* Ba6RhPd (C2/m), neutral Ba vacancy (site 1 of 2), 32-atom cell: DFT (r2SCAN) density of states within about 0.4 eV of the Fermi energy 0.778 states/eV per atom
* Zr2V3Pt (P63/mmc): WC density of states within about 0.4 eV of the Fermi energy 1.039 states/eV per atom
* tetragonal CuAuTiHf (P4mm), cobalt on the copper site, doped with 12.5% cobalt: DFT (r2SCAN) density of states within about 0.4 eV of the Fermi energy 0.591 states/eV per atom
* cubic BiCu₄Mg (F4̄3m), tin on the bismuth site, doped with 12.5% tin: DFT-PBEsol density of states within about 0.4 eV of the Fermi energy 0.292 states/eV per atom
* monoclinic AuSnNb₄C₂ (C2/m): DFT-PBEsol density of states within about 0.4 eV of the Fermi energy 0.394 states/eV per atom, largest normal-mode wavenumber at the simulation cell's Brillouin-zone center 682.0 cm⁻¹
* CrB-type MnB, cobalt on the manganese site, substituted fraction x = 1/12: DFT-PBEsol density of states within about 0.4 eV of the Fermi energy 0.676 states/eV per atom, spin polarisation of the electronic states near the Fermi level 16.61 %, net magnetic moment of the simulation cell (spin only) 17.83 μ_B, largest local magnetic moment (spin contribution) 1.721 μ_B
* hexagonal BaSi₂ (P6/mmm), cesium on the barium site, doped with 12.5% cesium: DFT (r2SCAN) density of states within about 0.4 eV of the Fermi energy 0.490 states/eV per atom
* Ta7PbW8 (Amm2), middle pair: HSE03 density of states within about 0.4 eV of the Fermi energy 0.603 states/eV per atom
* tetragonal W₃B₂ (P4/mbm): rev-vdW-DF2 density of states within about 0.4 eV of the Fermi energy 0.443 states/eV per atom
* cubic Mg₄As₃ (I4̄3d), neutral magnesium vacancy, cell size N_atoms = 56: DFT-PBEsol density of states within about 0.4 eV of the Fermi energy 0.527 states/eV per atom
* HfPt9Sn2 (P4/mmm), neutral Pt vacancy (site 2 of 4), 24-atom cell: hybrid DFT (HSE06) (remark: doubtful: the average over energy may be far from the value at the Fermi level itself, and can even change the other way) density of states within about 0.4 eV of the Fermi energy 0.229 states/eV per atom
* Sn3Si5Ge8 (R3m): DFT-PBEsol density of states within about 0.4 eV of the Fermi energy 0.098 states/eV per atom
* tetragonal La₅CSe₄ (I4), neutral hydrogen at an interstitial site, cell size N_atoms = 40: hybrid DFT (HSE06) density of states within about 0.4 eV of the Fermi energy 0.381 states/eV per atom
* tetragonal Pd₂PtZr (P4/mmm), hafnium on the zirconium site, substituted fraction x = 1/8: DFT-PBEsol (remark: doubtful: the average over energy may be far from the value at the Fermi level itself, and can even change the other way) density of states within about 0.4 eV of the Fermi energy 0.465 states/eV per atom
* rhombohedral InPd₃Ba₂ (R3̄m), neutral palladium vacancy, cell size N_atoms = 24: DFT-PBEsol density of states within about 0.4 eV of the Fermi energy 0.580 states/eV per atom
* tetragonal Al₅PdZr (P4/mmm), zinc on the aluminum site (11-fold site), substituted fraction x = 1/20: HSE03 density of states within about 0.4 eV of the Fermi energy 0.318 states/eV per atom
* monoclinic Sn₃Si₅CGe₇ (Cm), neutral germanium vacancy (site 1 of 7), cell size N_atoms = 48: rSCAN density of states within about 0.4 eV of the Fermi energy 0.143 states/eV per atom
* HfZrTi4N6 (P3m1), neutral Ti vacancy (site 3 of 4), 48-atom cell: hybrid DFT (HSE06) density of states within about 0.4 eV of the Fermi energy 0.287 states/eV per atom
* monoclinic Sc₄SbTe₄ (C2/m), neutral tellurium vacancy (5-fold site), cell size N_atoms = 27: MVS density of states within about 0.4 eV of the Fermi energy 0.449 states/eV per atom
* MnAl6 (Cmcm), Si substituting for Al (site 2 of 3), 2.78% Si: r²SCAN+rVV10 density of states within about 0.4 eV of the Fermi energy 0.302 states/eV per atom
* rhombohedral Ti₄C₃Bi (R3̄m), neutral titanium vacancy (6-fold site), cell size N_atoms = 32: DFT (r2SCAN) density of states within about 0.4 eV of the Fermi energy 0.464 states/eV per atom
* tetragonal Ni₄PdCoPt₂Si₄ (I4mm): DFT (LDA) density of states within about 0.4 eV of the Fermi energy 0.365 states/eV per atom, mixing energy relative to PtPdNi₂Si₂ and PtCoNi₂Si₂ in the P4mm structure -1.785 meV atom⁻¹
* tetragonal Au₂Nb (I4/mmm), neutral niobium on the gold site, cell size N_atoms = 27: DFT-PBEsol density of states within about 0.4 eV of the Fermi energy 0.664 states/eV per atom
* CuAl2-type NiTa₂, tin on the tantalum site, substituted fraction x = 1/16: BEEF-vdW density of states within about 0.4 eV of the Fermi energy 0.909 states/eV per atom
* MgIrLiZn (F222): TM density of states within about 0.4 eV of the Fermi energy 0.319 states/eV per atom
* rock-salt ScSe (Fm3̄m), lithium on the scandium site, substituted fraction x = 1/16: r²SCAN+rVV10 density of states within about 0.4 eV of the Fermi energy 0.554 states/eV per atom
* monoclinic WP₂ (C2/m), rhodium on the tungsten site, substituted fraction x = 1/12: DFT (r2SCAN) density of states within about 0.4 eV of the Fermi energy 0.267 states/eV per atom
* rhombohedral GeSb₂Te₄ (R3̄m), iodine on the tellurium site (next to 3 Ge and 3 Te), doped with 25% iodine, biaxially strained by +1.5% in the ordered crystal's own (0001) plane: DFT (r2SCAN) (remark: doubtful) density of states within about 0.4 eV of the Fermi energy 0.523 states/eV per atom
* cubic AlAg₇ (Fm3̄m), tin on the aluminum site, substituted fraction x = 1/4: hybrid DFT (HSE06) density of states within about 0.4 eV of the Fermi energy 0.204 states/eV per atom
* tetragonal PtSiGe (P4/mmm): r²SCAN+rVV10 density of states within about 0.4 eV of the Fermi energy 0.324 states/eV per atom
* monoclinic Si₈Ge₅Sn₃ (Cm), gallium on the silicon site (site 7 of 8), substituted fraction x = 1/16: DFT-PBEsol (remark: doubtful: it relaxed to a cell whose proportions differ from the given one's by over 8%) density of states within about 0.4 eV of the Fermi energy 0.100 states/eV per atom
* orthorhombic In₂Au₄Pd (Cmmm), neutral indium on the gold site (site 2 of 2), cell size N_atoms = 28: DFT-PBEsol density of states within about 0.4 eV of the Fermi energy 0.372 states/eV per atom